1. Bi₂Tl₃K₃ (1 7 0) surface [Cmcm, #63]: r2SCAN meta-GGA (remark: perhaps lowered by a distortion) surface energy σ 0.20 J/m^2
2. Nb2Te2Se [C2/m]: r2SCAN meta-GGA electron-phonon resistivity at 300 K 169.9 micro-ohm cm